Simulation summary

In6AsPS4 (space group C2/m) by PET-MAD-S 1.6 (machine-learned potential) → shear modulus (Hill average) 26.90 GPa, Young's modulus (Hill average) 70.31 GPa, Poisson's ratio (Hill average) 0.307, longitudinal speed of sound in a polycrystal 4.085 km/s, transverse speed of sound in a polycrystal 2.155 km/s, elastic Debye temperature 255.8 K
Pb$_3$HgSeTe$_3$ (space group Amm2, orthorhombic) by PBEsol → shear modulus (Hill average) 17.27 GPa, Young's modulus (Hill average) 43.76 GPa, Poisson's ratio (Hill average) 0.267, longitudinal speed of sound in a polycrystal 2.546 km/s, transverse speed of sound in a polycrystal 1.435 km/s, elastic Debye temperature 150.1 K
MgV$_2$Rh$_3$ (space group P4/mmm, tetragonal) by PET-OMat-S (machine-learned potential) → shear modulus (Hill average) 70.48 GPa, Young's modulus (Hill average) 183.1 GPa, elastic constant C11 250.8 GPa, elastic constant C12 86.78 GPa, elastic constant C13 120.7 GPa, elastic constant C33 210.4 GPa
Al$_3$P$_2$As (space group P3m1, trigonal) by GFN1-xTB (tight binding) → shear modulus (Hill average) 34.44 GPa, Young's modulus (Hill average) 88.65 GPa, elastic constant C11 123.4 GPa, elastic constant C12 46.53 GPa, elastic constant C13 38.42 GPa, elastic constant C33 131.4 GPa
TaIrCu (space group Cmcm, orthorhombic) by PET-OMAD-S (machine-learned potential) → shear modulus (Hill average) 92.66 GPa, Young's modulus (Hill average) 246.3 GPa, Poisson's ratio (Hill average) 0.329, longitudinal speed of sound in a polycrystal 4.732 km/s, transverse speed of sound in a polycrystal 2.387 km/s, elastic Debye temperature 324.1 K
Ba$_4$Te$_3$O (space group Pm-3m, cubic) by PET-MAD-S 1.6+D3(BJ) (machine-learned potential) → shear modulus (Hill average) 23.17 GPa, Young's modulus (Hill average) 56.85 GPa, elastic constant C11 86.06 GPa, elastic constant C12 9.02 GPa, elastic constant C44 16.28 GPa, Poisson's ratio (Hill average) 0.227
ordered AlP$_{0.25}$As$_{0.75}$ (space group Amm2, orthorhombic) by GFN1-xTB (tight binding) → shear modulus (Hill average) 30.39 GPa, Young's modulus (Hill average) 79.42 GPa, Poisson's ratio (Hill average) 0.307, Vickers hardness (empirical estimate) 4.589 GPa, longitudinal speed of sound in a polycrystal 5.577 km/s, transverse speed of sound in a polycrystal 2.945 km/s
Sc$_5$AlN$_6$ (space group P2/m, monoclinic) by PET-OMAD-S (machine-learned potential) → shear modulus (Hill average) 157.9 GPa, Young's modulus (Hill average) 377.2 GPa, Poisson's ratio (Hill average) 0.195, longitudinal speed of sound in a polycrystal 9.787 km/s, transverse speed of sound in a polycrystal 6.027 km/s, elastic Debye temperature 898.7 K
K$_2$CaHfS$_4$ (space group P2/m, monoclinic) by PET-OMat-S (machine-learned potential) → shear modulus (Hill average) 27.86 GPa, Young's modulus (Hill average) 68.78 GPa, Poisson's ratio (Hill average) 0.234, longitudinal speed of sound in a polycrystal 4.766 km/s, transverse speed of sound in a polycrystal 2.808 km/s, elastic Debye temperature 317.0 K
Cd$_2$MgS$_2$Te (space group P3m1, trigonal) by PBEsol+D3 → shear modulus (Hill average) 13.66 GPa, Young's modulus (Hill average) 37.79 GPa, elastic constant C11 79.33 GPa, elastic constant C12 43.94 GPa, elastic constant C13 39.08 GPa
Hf$_4$RuAlC$_2$ (space group P-6m2, hexagonal) by PET-OMat-S (machine-learned potential) → shear modulus (Hill average) 83.34 GPa, Young's modulus (Hill average) 211.4 GPa, elastic constant C11 269.1 GPa, elastic constant C12 88.58 GPa, elastic constant C13 87.99 GPa, elastic constant C33 303.9 GPa
B$_5$AlAs$_2$Sb$_4$ (space group P3m1, trigonal) by MACE-MPA-0 (machine-learned potential) (remark: doubtful: the cell is unstable against strain in DFT) → shear modulus (Hill average) 39.86 GPa, Young's modulus (Hill average) 106.0 GPa, elastic constant C11 152.4 GPa, elastic constant C12 63.71 GPa, elastic constant C13 80.01 GPa, elastic constant C33 194.4 GPa
TiRuGa (space group P-62m) by PET-OMat-S (machine-learned potential) → shear modulus (Hill average) 56.93 GPa, Young's modulus (Hill average) 153.7 GPa, elastic constant C11 239.2 GPa, elastic constant C12 167.5 GPa, elastic constant C13 124.5 GPa, elastic constant C33 228.5 GPa
Lu$_3$GaSiGe$_3$O$_{14}$ (space group C2/m, monoclinic) by SevenNet-0 (machine-learned potential) → shear modulus (Hill average) 95.71 GPa, Young's modulus (Hill average) 249.6 GPa, highest zone-centre vibration of the computed cell 804.6 cm⁻¹, Poisson's ratio (Hill average) 0.304, longitudinal speed of sound in a polycrystal 6.652 km/s, transverse speed of sound in a polycrystal 3.531 km/s
Cu$_2$TlAlS$_4$ (space group I-4, tetragonal) by PBEsol → shear modulus (Hill average) 27.70 GPa, Young's modulus (Hill average) 74.22 GPa, elastic constant C11 100.4 GPa, elastic constant C12 65.24 GPa, elastic constant C13 66.06 GPa, elastic constant C33 98.27 GPa
Cd4SSe2Te (space group P-4m2) by PET-OMAD-S (machine-learned potential) → shear modulus (Hill average) 15.04 GPa, Young's modulus (Hill average) 41.02 GPa, elastic constant C11 76.28 GPa, elastic constant C12 31.82 GPa, elastic constant C13 44.27 GPa, elastic constant C33 60.04 GPa